Simulation summary

[LAK on r2SCAN geometries] amorphous GaZnO_x (Ga/Zn = 1/5), Zn atom (neighbours O at 1.93, 1.94 and 2.00 Å; nearest metal Zn at 2.88 Å; 1.99 Å from the defect) at an O vacancy holding one H (charge 0; as H on metal; the missing O was bonded to 1 Ga and 3 Zn; nearest metals Ga at 1.7 Å, Zn at 2.0 Å, Zn at 2.0 Å, Zn at 2.2 Å and Zn at 3.1 Å) (remark: a learned potential made the glass; this form is never the stable one in HSE06): atomic s spin population ρ_s in the PAW sphere = 0.021 electrons, p component of the local spin magnetization in the PAW sphere = 0.038 electrons, d-projected spin population within the atomic PAW sphere = 0.016 electrons
[r2SCAN ΔSCF on r2SCAN+rVV10 geometries] adsorbate-free Mo (110) facet, N atom (bonded to 3 Si, and to Mo of the surface) of intact adsorbed trisilylamine, coverage 0.89 per nm² (remark: not checked against measurements; partly dissociated, with a bond stretched by over 18%; at best metastable, as a reacted form is lower): N 1s CLS relative to N coordinated to 3 Si in an isolated SiH3(NSi2H6) molecule, with the pre-adsorption surface work function added = -1.87 eV, initial-state N 1s CLS vs N bonded to 3 Si in SiH3(NSi2H6)(g), after adding Φ of the adsorbate-free surface = 1.14 eV, N 1s binding-energy shift due to final-state effects, relative to nitrogen bonded to 3 silicon atoms in gaseous SiH3(NSi2H6), after adding the work function of the surface without adsorbates = -3.01 eV
[TASK] an O vacancy with added Cl near the interface of amorphous Al2O3 on amorphous InGaZnO4, 6.4 Å into the amorphous InGaZnO4 from interface 1 (remark: one site in one model; shallow levels aren't counted; includes a wider rearrangement of the stack): equilibrium trap charge state with E_F at E_v of a-InGaZnO4 = 2 e, defect charge state with the Fermi level at the conduction band edge of amorphous InGaZnO4 = 1 e
[DLPNO-CCSD(T)/CBS//B3LYP-D4 plus ωB97M-V/SMD solvation with no outer waters and a literature proton hydration energy] the aqueous equilibrium [TaO(OH)4(H2O)]⁻ + Cl⁻ + H⁺ ⇌ [TaOCl(OH)3(H2O)]⁻ + H2O (remark: not checked against measurements, and ωB97M-V/SMD's mean absolute error on binding constants is 8.1 log units): log_10 K (25 °C) = 12.0